[r2SCAN, from the optical spectrum] LaZrN2 (space group R-3m): plasma energy of the free electrons = 5.41 eV
[r2SCAN, from the optical spectrum] Nd3ON2 (space group P-3m1): plasma energy of the free electrons = 4.36 eV
[r2SCAN, from the optical spectrum] KCr3S3 (space group Fmmm): plasma energy of the free electrons = 2.14 eV
[r2SCAN, from the optical spectrum] Ba2TiMoO6 (space group Fm-3m): plasma energy of the free electrons = 2.33 eV